Simulation summary

DFT (r2SCAN) predicts that a (11-20) film of Zr (about 8 Å thick) has a density of states within about 0.2 eV of the Fermi energy of 0.969 states/eV per atom.
DFT-PBEsol predicts that the (0 1 0) face of Fe-Co compound Fe3Co2 [Fmmm] (slab thickness = 6.0 Å) (remark: doubtful) has a density of states within about 0.2 eV of the Fermi energy of 0.851 states/eV per atom and a spin polarization near the Fermi level of -64.15 %.
DFT (LDA) predicts that a slab cut parallel to the (001) plane of W-Mo compound WMo (parent-cubic {110} orientation, thickness of about 9 Å, with replacement of the outermost molybdenum by tantalum) has a density of states within about 0.2 eV of the Fermi energy of 0.711 states/eV per atom.
DFT (r2SCAN) predicts that the (1 0 0) face of osmium cadmium silicide Os4Cd3Si3 [C2/m] (slab thickness = 21.0 Å) has a density of states within about 0.2 eV of the Fermi energy of 0.682 states/eV per atom.
DFT-PBEsol gives the (0 1 0) face of titanium niobium silicide TiNbSi2 [Immm] (slab thickness = 6.7 Å) a density of states within about 0.2 eV of the Fermi energy of 0.757 states/eV per atom.
PBE+D3(BJ) gives a 2D form of vanadium disulfide [R-3m] (3 layers thick) a density of states within about 0.2 eV of the Fermi energy of 0.715 states/eV per atom.
DFT-PBE predicts that the (11-20) face of titanium nickel silicide TiNiSi4 [R-3m] (slab thickness = 3.6 Å) has a density of states within about 0.2 eV of the Fermi energy of 0.483 states/eV per atom.
DFT (LDA) gives the (1 1 1) face of V-Ag compound VAg3 [Pm-3m] (slab thickness = 9.5 Å) a density of states within about 0.2 eV of the Fermi energy of 0.998 states/eV per atom, a spin polarization near the Fermi level of 60.56 % and a maximum local spin moment of 3.009 μ_B.
DFT-PBEsol predicts that silicon carbide [Pmma] has a density of states within about 0.2 eV of the Fermi energy of 0.144 states/eV per atom.
rSCAN predicts that In [P63/mmc] (remark: doubtful) has a density of states within about 0.2 eV of the Fermi energy of 0.432 states/eV per atom and a Fermi velocity averaged over the Fermi surface of 11.17 10⁵ m/s.
DFT-PBEsol gives a slab cut parallel to the (010) plane of iron nickel boride FeNiB (thickness ≈ 8 Å, indexed as {100} in the underlying tetragonal cell, Pd substituted for the outermost Fe) a density of states within about 0.2 eV of the Fermi energy of 0.693 states/eV per atom, a spin polarization near the Fermi level of -28.27 % and a maximum local spin moment of 1.685 μ_B.
WC gives the (110) surface of NiCu2 [Immm] (10.2 Å film) (remark: doubtful) a density of states within about 0.2 eV of the Fermi energy of 0.676 states/eV per atom.
r²SCAN+D4 predicts that antimony arsenide [R3m] has a density of states within about 0.2 eV of the Fermi energy of 0.073 states/eV per atom.
DFT-PBE gives the (1 0 0) face of Sr-Zr-Ag-Ga compound SrZrAg2Ga2 [Imm2] (slab thickness = 8.6 Å) a density of states within about 0.2 eV of the Fermi energy of 0.786 states/eV per atom.
r²SCAN+SOC predicts that the (11-20) face of tantalum niobium nitride TaNbN2 [P-6m2] (slab thickness = 7.4 Å) has a density of states within about 0.2 eV of the Fermi energy of 0.355 states/eV per atom.
DFT-PBE predicts that the (0 1 0) face of Nb-W compound NbW4 [Fmmm] (slab thickness = 4.5 Å) has a density of states within about 0.2 eV of the Fermi energy of 1.044 states/eV per atom.